Ca3PbSe4 [Pmmm]
functional: HSEsol
theoretical minimum direct energy gap: 2.48 eV
theoretical fundamental gap including spin–orbit effects: 1.80 eV
mass density: 5.07 g cm⁻³
formation energy with respect to competing phases: 14 meV atom⁻¹

FHfN [P21/c]
functional: hybrid DFT (HSE06)
theoretical minimum direct energy gap: 4.15 eV

CuInMg2Se4 [Cm]
functional: hybrid DFT (HSE06)
theoretical minimum direct energy gap: 1.03 eV

Cs2InAlF6 [Fm-3m]
functional: hybrid DFT (HSE06)
theoretical minimum direct energy gap: 5.79 eV
mass density: 4.60 g cm⁻³
formation energy with respect to competing phases: 45 meV atom⁻¹